Q: What does HSE06 (relaxed in HSE06) give for oxygen vacancy containing a single hydrogen atom, amorphous InGaZnO₄, 3 K/ps cooling (mean over sites) (remark: a learned potential made the glass; not checked against measurements)?
A: The ΔE_fill per H from H₂ gas, empty vacancy q = 0, filled vacancy q = +1, EF at CBM (negative = energetically favourable) is -0.31 eV and the ΔE_fill per H from H₂ gas, empty vacancy q = +2, filled vacancy q = +1, EF at CBM (negative = energetically favourable) is -0.70 eV.